Computed values

With r2SCAN+rVV10, we obtain for NbAg3Se4 in P-43m a linear pressure coefficient of Eg of -3.9 meV/GPa, a computed change in band gap per unit volumetric strain of 0.10 eV, a computed aV (lowest direct gap) of -0.13 eV and an incompressibility K of 24.5 GPa.

Calculations on Ra2Ge in Pnma with r²SCAN yield an average Bader volume of Ra of 38.5 Å³ and an average Bader volume of Ge of 52.4 Å³.